Computed values

Be<sub>2</sub>SrAs<sub>2</sub> [No. 164] by r2SCAN+rVV10 (remark: without LO-TO splitting) → highest phonon wavenumber at q = 0 (without LO–TO splitting) 475 cm^-1